DFT results

Within HSE12s, trigonal TiLi$_2$N$_2$(11$\bar{2}$0) surface (P$\bar{3}$m1) (4.6 Å thin film) is found to have a conduction band minimum below the vacuum level of 2.20 eV.
Within LDA, a 2D sheet of Ga$_4$In$_2$Te$_3$S$_3$ (remark: doubtful) is found to have an E$_{vac}$ − E$_{VBM}$ of 5.68 eV.
The Li$_\text{Si}$ defect (next to 1 C) in monoclinic Ge$_5$Si$_2$C$_9$ (Pm) (25% Li substitution) was studied in BEEF-vdW, where its N(E) within ~0.4 eV of E$_F$ equals 0.155 states/eV per atom.
The As$_\text{Se}$ defect (next to 1 Be) in monoclinic BeMgSe$_2$ (Cm) (1-in-24 replacement) was studied in r²SCAN, where its calculated largest spacing between adjacent energy levels near the Fermi level equals 2.001 eV and its calculated HOMO-LUMO gap equals 0.741 eV.
A (10$\bar{1}$1)-oriented surface of hexagonal SnBr$_2$ (tin dibromide) (P6$_3$/m) (8.1 Å thin film) was studied in r²SCAN, where its conduction band minimum below the vacuum level equals 3.18 eV.
Zn substituting for Ni in NiCuSn2 (Pmma) (1 in 8) was studied in LDA (remark: doubtful: it includes the strain energy of another functional's geometry), where its substitution energy E$_{sub}$ equals 0.75 eV.
The Ga$_\text{Sn}$ defect in tetragonal Sn$_2$Ag (I4/mmm) (1-in-18 replacement) was studied in BEEF-vdW, where its N(E) within ~0.4 eV of E$_F$ equals 0.393 states/eV per atom.
A (11$\bar{2}$0)-oriented film of Zn$_2$YBaGe$_2$ (film thickness ~8 Å, plane indexed on the ordered lattice, Cd replacing the outermost Zn atoms) was studied in HSE, where its workfunction equals 3.47 eV.